First-principles data

Crystal  Space group  Case  Functional  Electron affinity [eV]
CrPS4  C2/m  sheet, 2 layers  DFT-LDA  5.1
ZrSeTe  P2_1/m  2D sheet, 2 layers  r2SCAN meta-GGA  5.1
Zr4SnSe10  C2/m  2D sheet, 2 layers  r2SCAN+D3(BJ)  5.5
vacancy-ordered double perovskite Cs2TeBr6  Fm-3m  (111) surface, 18.8 Å film  GGA-PBEsol  3.9